Simulation summary

At the GGA-PBEsol level, tetragonal Hf2ZnGe2As2 (space group P-4m2, tetragonal) (compare: mixture) shows a V0 (PBEsol) of 18.19 Å³/atom and a PBEsol formation energy of -0.591 eV atom⁻¹.
At the GGA-PBEsol level, Li2AuTaTe4 (space group P-42m) (compare: mixture) shows a V0 (PBEsol) of 32.33 Å³/atom and a PBEsol formation energy of -0.456 eV atom⁻¹.
According to GGA-PBEsol, cubic PtAg3 (space group Pm-3m, cubic) (compare: mixture) has a V0 (PBEsol) of 16.11 Å³/atom and a PBEsol formation energy of 0.013 eV atom⁻¹.